{"formula": "Cs3MgSn2Cl9", "sg": "P-3m1", "xc": "r2SCAN+rVV10", "electric field gradient V_zz at Mg [×10²¹ V/m²]": -0.012, "η_Q(Mg)": 0.00, "abs(C_Q) for Mg [MHz]": 0.058, "highest NQR transition frequency for Mg [MHz]": 0.017, "electric field gradient V_zz at Sn [×10²¹ V/m²]": -0.41, "η_Q(Sn)": 0.00}